Calculated properties

formula & system & functional & remark & log10 of the relative uptake rate on Ru(0001) versus SiOCH at 150 °C & log10 of the relative uptake rate on Ru(0001) versus SiOCH at 250 °C & log10 of the relative uptake rate on Ru(0001) versus SiOCH at 350 °C \\
\hline
clean Ru(0001) vs. SiOCH modelled as methylated a-SiO$_2$ with 2.8 Si-CH$_3$/nm² and 1.4 OH/nm² & initial uptake of bis(cyclopentadienyl)ruthenium with no inhibitor, under 10 Pa of precursor & transition-state theory on r2SCAN+rVV10 (no better than guessing on published processes) & this method missed its lab check on sticking probabilities; first steps on ideal surfaces, not a film's selectivity; one patch of a glass that a learned potential made; the slab may have a lower form; this approach missed its lab check on selectivity; uptake on Ru(0001) may be too high; uptake on SiOCH may be too low & 23.9 & 19.2 & 16.1 \\